First-principles data

| crystal | space group | case | method | remark | result |
|---|---|---|---|---|---|
| Ba3MgNbO9Ta | P3m1 | neutral interstitial Ba (Ba_i), 30-atom cell, μi = μi(pure element) | BLYP | doubtful: it includes the strain energy of another functional's geometry | E_form 10.24 eV |
| TeTi | P4/nmm | - | r2SCAN+D3(BJ) | - | a-axis lattice constant 3.559 angstrom; lattice parameter c 7.023 angstrom; D_calc 6.550 g/cc; average distance from each atom to its closest neighbor 2.800 angstrom; average interlayer spacing 7.023 angstrom |
| Al4Sb3P | P-43m | - | DFT (PBEsol) | - | compression modulus 60 GPa |
| CaPd12 | P6/mmm | Co dopant on a Pd site (CoPd) (10-fold site), substituted fraction x = 1/36 | r2SCAN+rVV10 | - | density of states N(E) averaged over approximately EF ± 0.4 eV 1.238 states/eV per atom; spin polarization near EF -13.78 %; maximum local spin moment 2.418 μ_B |
| OSc3Zr | Pm-3m | neutral O vacancy (VO), 35-atom host supercell | DFT (r2SCAN) | - | density of states N(E) averaged over approximately EF ± 0.4 eV 1.192 states/eV per atom |
| Al4CuNi2 | R-3m | (11-20) slab, 10.1 Å thick film | rMS-RPBEl | doubtful: it includes the strain energy of another functional's geometry | surface energy σ 1.54 J m-2 |
| GaPd2Sr | P6_3/mmc | (10-10) slab, 3.8 Å thick film | DFT (r2SCAN) | - | workfunction 2.92 eV |
| Ga2HfSi4Ti3 | Cm | - | PET-MAD-S 1.6 (machine-learned potential) | - | atomic volume 15.6 Å³/atom |
| chalcopyrite CuInSe2 | - | Au dopant on a Cu site (AuCu), substituted fraction x = 1/8 | vdW-DF3-opt1 | doubtful: it includes the strain energy of another functional's geometry | substitution energy 0.69 eV |
| Mo3Si4Ti2 | P2_1/c | (100) slab, 12.3 Å thick film | DFT (LDA) | - | workfunction 4.92 eV |
| La2Sr | P-3m1 | (10-11) slab, 9.3 Å thick film | DFT (PBEsol) | - | workfunction 2.79 eV |
| Ni2Pd2Zn3 | R-3m | (110) slab, 10.5 Å thick film | DFT (r2SCAN) | doubtful: it includes the strain energy of another functional's geometry | surface energy σ 1.57 J m-2 |
| As4GeSnZn2 | I-4 | (100) slab, 8.6 Å thick film | DFT (PBEsol) | - | EA 4.67 eV |
| Cd7S6Se | R3m | neutral S vacancy (VS) (site 4 of 6), 42-atom host supercell | r2SCAN+D3(BJ)-ATM | - | calculated width of the largest electronic gap close to EF 1.360 eV; calculated highest occupied to lowest unoccupied eigenvalue gap 1.360 eV |
| 4Hb-S2Ta | - | Na dopant on a Ta site (NaTa) (site 2 of 2), substituted fraction x = 1/12 | HSE06+D3(BJ) | - | substitution energy 3.78 eV |
| AlInScY | F-43m | - | DFT (r2SCAN) | - | a-axis lattice constant 7.156 angstrom |